DFT results

Calculations on Ge in place of one Rh atom 1.2 Å below the Rh(110) surface with rev-vdW-DF2 yield a z(Ge) − z(top atoms of clean surface) of -1.11 Å, a deviation of the germanium atom from the regular lattice position of 0.10 Å, a nearest Ge–Rh separation of 2.55 Å, a net Bader charge of Ge of 0.51 e and a largest shift in a host atom's position of 0.05 Å.
With rev-vdW-DF2, we obtain for Ge in place of one Pd atom in the top plane of the Pd(111) surface a z(Ge) − z(top atoms of clean surface) of -0.19 Å, a deviation of the germanium atom from the regular lattice position of 0.19 Å, a nearest Ge–Pd separation of 2.60 Å, a net Bader charge of Ge of 0.48 e and a largest shift in a host atom's position of 0.05 Å.
Calculations on Ge in place of one Ru atom 2.1 Å below the Al/Ru-terminated RuAl(110) surface with rev-vdW-DF2 yield a z(Ge) − z(top atoms of clean surface) of -1.92 Å, a deviation of the germanium atom from the regular lattice position of 0.20 Å, a nearest Ge–Ru separation of 2.55 Å, a nearest Ge–Al separation of 2.70 Å, a net Bader charge of Ge of -0.42 e and a largest shift in a host atom's position of 0.42 Å.
Calculations on a substitutional germanium impurity on a host site 4.6 Å below the stepped (211) face of iridium with rev-vdW-DF2 yield a z(Ge) − z(top atoms of clean surface) of -4.59 Å, a deviation of the germanium atom from the regular lattice position of 0.01 Å, a nearest Ge–Ir separation of 2.71 Å, a net Bader charge of Ge of 0.67 e and a largest shift in a host atom's position of 0.04 Å.
Calculations on substitutional Ge at a site 5.2 Å below the Mo(111) surface with rev-vdW-DF2 yield a z(Ge) − z(top atoms of clean surface) of -5.15 Å, a deviation of the germanium atom from the regular lattice position of 0.05 Å, a nearest Ge–Mo separation of 2.69 Å, a net Bader charge of Ge of -0.47 e and a largest shift in a host atom's position of 0.04 Å.
With rev-vdW-DF2, we obtain for the NbSi2(10-12) slab with one Ge atom substituted at the Nb site 0.7 Å below its Si-terminated surface (Ge shifts off the site during geometry optimization) (remark: a host atom moved far off its site) a z(Ge) − z(top atoms of clean surface) of -0.14 Å, a deviation of the germanium atom from the regular lattice position of 1.18 Å, a nearest Ge–Si separation of 2.63 Å, a nearest Ge–Nb separation of 2.74 Å, a net Bader charge of Ge of 0.03 e and a largest shift in a host atom's position of 1.26 Å.